Calculated properties

According to r²SCAN+rVV10, Zn2InSbN4 [I-4] has a density of 6.57 g/cm³, an energy above competing phases of 27 meV/atom and a cohesive energy of 3.57 eV/atom. According to r²SCAN+rVV10, Hf10Ta2Be4HgSi8Te4 [No. 12] has a density of 9.44 g/cm³ and a states at Fermi level of 0.28 per eV per atom. According to DFT-r2SCAN, Hf6O11S [No. 14] has a density of 9.91 g/cm³, an energy above competing phases of 27 meV/atom and a cohesive energy of 7.63 eV/atom. At the r²SCAN+rVV10 level, Zn4Se3F2 [No. 141] shows a density of 5.11 g/cm³, an energy above competing phases of 35 meV/atom and a cohesive energy of 3.24 eV/atom. At the DFT-r2SCAN level, Ba2NdSbO6 [No. 148] shows a density of 6.68 g/cm³ and an energy above competing phases of -89 meV/atom. At the DFT-r2SCAN level, BaTeO3 [P21/m] shows a density of 5.54 g/cm³, an energy above competing phases of -27 meV/atom and a cohesive energy of 4.66 eV/atom. According to DFT-r2SCAN, magnesium gallate (MgGa2O4) [No. 62] has a density of 5.70 g/cm³, an energy above competing phases of 128 meV/atom and a cohesive energy of 4.92 eV/atom. In the lab, MgGa2O4 (spinel, Fd-3m) shows a density of 5.298 g/cm³ (X-ray density). At the DFT-r2SCAN level, MgZn(CN2)2 [No. 24] shows a density of 2.62 g/cm³, an energy above competing phases of 48 meV/atom and a cohesive energy of 5.10 eV/atom. According to r²SCAN+rVV10, As2TeSe2 [No. 12] has a density of 5.55 g/cm³, an energy above competing phases of 2 meV/atom and a cohesive energy of 2.90 eV/atom. According to DFT-r2SCAN, Ti2V5W5Cd6 [No. 38] has a density of 10.54 g/cm³, an energy above competing phases of 24 meV/atom, a cohesive energy of 4.43 eV/atom and a states at Fermi level of 0.59 per eV per atom. According to DFT-r2SCAN, Nb3CN4 [P42/n] has a density of 5.38 g/cm³, an energy above competing phases of 581 meV/atom, a cohesive energy of 6.24 eV/atom and a states at Fermi level of 0.22 per eV per atom. According to DFT-r2SCAN, hexagonal gallium(III) sulfide has a density of 3.56 g/cm³, an energy above competing phases of -32 meV/atom and a cohesive energy of 3.70 eV/atom. When Ga2S3 (Cc) is measured, the density is 3.65 g/cm³ (298 K) and the cohesive energy is 3.92 eV per atom (heats of formation). According to DFT-PBEsol, Hf11Ti35VSi [No. 6] has a density of 7.28 g/cm³, an energy above competing phases of 61 meV/atom and a states at Fermi level of 1.03 per eV per atom. According to DFT-r2SCAN, Ti2TaMnCo4 [P4/mmm] has a density of 8.85 g/cm³, an energy above competing phases of 24 meV/atom, a cohesive energy of 5.24 eV/atom and a states at Fermi level of 0.49 per eV per atom. According to DFT-r2SCAN, Ti4Ge3Sb5 [P-42m] has a density of 7.19 g/cm³, an energy above competing phases of 30 meV/atom, a cohesive energy of 4.00 eV/atom and a states at Fermi level of 0.37 per eV per atom. At the DFT-r2SCAN level, stannite copper cadmium germanium sulfide shows a density of 4.62 g/cm³, an energy above competing phases of -5 meV/atom and a cohesive energy of 3.59 eV/atom. In experiments on Cu2CdGeS4 (orthorhombic, Pmn21), the density is 4.6 g/cm³ (from X-ray cell).